Computed values

According to DFT (r2SCAN), a near-interface O vacancy in SiO2/4H-SiC(11-20) (0.6 Å into the amorphous SiO2 from interface 1, at a site bonded to 2 Si, Fermi level at the VBM of 4H-SiC, against O2 molecules) (remark: one site in one model; not checked against measurements) has a formation energy of the +2 charge state of 5.62 eV, a formation energy of the +1 charge state of 5.04 eV and a formation energy of the 0 charge state of 4.96 eV.
At the DFT (r2SCAN) level, vacant O site near the boundary between non-crystalline SiO2 and non-crystalline InGaZnO4 (model 2) (2.1 Å into the amorphous InGaZnO4 from interface 2, at a site bonded to 1 Ga + 2 In + 1 Zn, Fermi level at the VBM of amorphous InGaZnO4, against O2 molecules) (remark: one site in one model; not converged with the cell's size; a lower structure may be missing; not checked against measurements) shows a formation energy of the +2 charge state of -0.43 eV.